Simulation summary

Compound  Case  Method  Remark  Quadrupole coupling C_Q of ¹⁷O [MHz]
InGaZnO4 (amorphous, low density, 4.75 g/cm³)  O atom (bonded to 1 In, 1 Ga and 1 Zn; 3.91 Å from the defect) at an O vacancy holding one H (charge -1; as H on metal; the missing O was bonded to 1 In, 2 Ga and 1 Zn; nearest metals Ga at 1.9 Å, Ga at 2.2 Å, In at 2.3 Å, Ga at 2.9 Å and Zn at 3.0 Å)  LAK on r2SCAN geometries  such values missed their lab check; a learned potential made the glass; metals trap two of the electrons, and in HSE06 such forms are almost never as stable as charge +1  5.74